Within vdW-DF, the (001) surface of TaNbC2 in I41/amd (6.7 Å film) is found to have a density of states within about 0.2 eV of the Fermi energy of 0.375 states/eV per atom.
Within r2SCAN, Fe substituting for Mo in wolframite-type MgMoO4 in P2/c (1 in 4) (remark: doubtful) is found to have an average of the 4 shortest interatomic distances from the doping site of 1.774 Å.
Within r2SCAN, Ni5Si2 in Cccm is found to have a density of states within about 0.4 eV of the Fermi energy of 0.575 states/eV per atom.
Within SOGGA, InAl4P3Sb2 in R3m (remark: doubtful: it includes the strain energy of another functional's geometry) is found to have an enthalpy of formation of -0.18 eV/atom.
Tl2CdGeSe4(001) surface in I-42m (6.7 Å slab) was studied in sX-LDA, where its conduction band minimum below the vacuum level equals 5.56 eV.
Within MACE-MPA-0 (machine-learned potential), HfFeGe in P4/nmm (remark: without LO-TO splitting) is found to have a highest-frequency Γ mode without LO–TO splitting of 267 cm-1.
Within HSE12, Pb2CdS3 in Cmcm is found to have a me* of 0.43 m₀.
A neutral Si vacancy (9-fold site) in Ti3Ni4Si4 in C2/m (33-atom cell, from the pure elements) was studied in optB88-vdW (remark: doubtful: it includes the strain energy of another functional's geometry), where its ΔEf equals 3.13 eV.
Within LDA, a (311) slab of purple plague (AuAl2) in Fm-3m (16.3 Å slab) is found to have a work function Φ of 4.79 eV.
Within PBEsol, a neutral hydrogen interstitial in NaCl-type strontium sulphide (32-atom simulation cell) is found to have a net magnetic moment of the simulation cell (spin only) of 1 Bohr magnetons and a largest local magnetic moment (spin contribution) of 0.413 Bohr magnetons.
Within HSE06, BeCN2(110) surface in I-42d (10.9 Å slab) is found to have a specific surface energy of 0.23 J m-2.
Within optB86b-vdW, a neutral vanadium-on-magnesium antisite defect (site 1 of 3) in Mg6VFeO8 in P4/mmm (pure-element reservoirs, 32-atom supercell) (remark: doubtful: it includes the strain energy of another functional's geometry) is found to have a ΔEf of 2.54 eV.